First-principles data

amorphous InGaZnO4 (cooled at 3 K/ps), O atom (bonded to 3 Ga at 1.83 to 1.96 Å), defect-free, quenched sample 7; r²SCAN with semicore states (remark: such values missed their lab check; a learned potential made the glass; the sign means little, as η is near 1); C_Q (e²qQ/h) of ¹⁷O -2.90 MHz